DFT results

4H-SiC, vanadium atom occupying a silicon lattice site complexed with a beryllium atom occupying a silicon lattice site, 4H polytype, charge -2, spin 1/2, on the hexagonal site of Si and the quasi-cubic site of Si, about Cs symmetry, nucleus: V with 4 C at 1.85 to 2.09 Å, part of the defect and with the most spin; r²SCAN on HSE06 geometries (remark: transition-metal guests' couplings missed their lab check; the orbital term is left out, and may be large); isotropic ⁵¹V hyperfine coupling a -32.7 MHz; axial ⁵¹V hyperfine coupling b (A∥ = a + 2b) -81.6 MHz